1. α-cristobalite SiO2(101) with 4.9 single silanols per nm², Al atom (in CH3AlCl; bonded to C and Cl, and to 2 O of the surface) of the adsorbed product of the step O-H* + AlMe2Cl → O-AlMeCl* + CH4, coverage 0.61 per nm²: PBEsol ΔSCF on r2SCAN+rVV10 geometries (remark: not checked against measurements; the product may have lower forms) Al 2p3/2 core-level shift with respect to Al bound to 2 C and Cl in gaseous dimethylaluminum chloride -0.52 eV
2. amorphous 2:2:1 indium-gallium-zinc oxide, O atom (bonded to 2 In and 2 Ga at 1.83 to 2.64 Å), defect-free, quenched sample 6: HSE06 on r2SCAN geometries (remark: such values missed their lab check; a learned potential made the glass; the sign means little, as η is near 1) oxygen-17 quadrupolar coupling C_Q -3.26 MHz
3. wurtzite GaN, Ga vacancy, charge -1, spin 1, about Cs symmetry, nucleus: Ga with 4 N at 1.92 to 1.95 Å, 1.93 Å from the atom with the most spin, mean of 2 alike: r2SCAN on HSE06 geometries Voronoi spin population of the atom -0.004 electrons
4. beta-Si$_{3}$N$_{4}$, Si-site Fe, charge -1, 5 unpaired electrons, no free-carrier scattering, 1e20 defects/cm³, averaged over directions: PBEsol (partly with r2SCAN force constants) + T-matrix and Boltzmann transport (remark: the same calculation in r2SCAN missed its lab check on dopants that give free carriers; leaves out scattering by the defect's spin or reorientation; this method makes the pure crystal's conductivity far too high) lattice thermal conductivity κ$_{L}$ at 300 K in the mass-only approximation for defect scattering 124 W/mK